Calculated properties

Au2As3 [C2/m] | r²SCAN | calculated density 9.13 g/cc | energy above the lowest-energy combination of other phases -14 meV per atom | crystal binding energy relative to isolated atoms 3.14 eV atom⁻¹
tetragonal Ga2Hf5Os6 [#139] | GGA-PBEsol | modulus of rigidity (G) 128 GPa | Young's modulus E 326 GPa
tetragonal AlCdGeInP4 [#82] | r²SCAN | calculated density 4.13 g/cc | energy above the lowest-energy combination of other phases 11 meV per atom | crystal binding energy relative to isolated atoms 3.42 eV atom⁻¹
tetragonal Ba3CoO5 [#130], (100)-oriented surface | r2SCAN+rVV10 | specific surface energy 0.90 J/m²